FeRe4Hf9 [P6_3/mmc, #194] by r2SCAN => average partial charge on hafnium by Bader partitioning 1.02 e, average partial charge on rhenium by Bader partitioning -1.67 e, average partial charge on iron by Bader partitioning -2.49 e
CeEuOS2 [P4/nmm] by r2SCAN => minimum cerium–oxygen bond distance d_min 2.34 Å, minimum europium–sulfur bond distance d_min 2.79 Å